Simulation summary

DFT (LDA) run on Mg₂HgZnTe₄ (space group P4̄m2), point defect In_Zn, 1 in every 4 substituted (remark: doubtful: it includes the strain energy of another functional's geometry) finished: substitution energy = 0.59 eV
DFT (r2SCAN) run on SrBi₂O₆ (space group P3̄1m), point defect Mg_Bi, 1 in every 6 substituted finished: substitution energy = 1.31 eV
HSE06+D3(BJ) run on SnTiNb₂S₈ (space group C2), point defect Li_Sn, 1 in every 4 substituted finished: substitution energy = -1.65 eV
r2SCAN+SOC run on Ca3InNSb2 (space group Immm), Si substituting for Sb, 1 in 10 (remark: doubtful: it includes the strain energy of another functional's geometry) finished: substitution energy = 2.14 eV
hybrid DFT (HSE06) run on AgHg2InTe4 (space group I-42m), Li substituting for Hg, 1 in 8 (remark: doubtful) finished: substitution energy = -0.56 eV
DFT-PBEsol run on La₂ScIr₄Ga₃ (space group C222), point defect Y_La, 1 in every 6 substituted finished: substitution energy = 0.01 eV
DFT-PBEsol run on Pt₆AgIn (space group P4/mmm), point defect Ni_Ag, 1 in every 4 substituted finished: substitution energy = -0.28 eV
r2SCAN+D3(BJ) run on Hf₂Pt₃Se₅Te₅ (space group Cm), point defect As_Se (site 1 of 5), 1 in every 10 substituted finished: substitution energy = 0.14 eV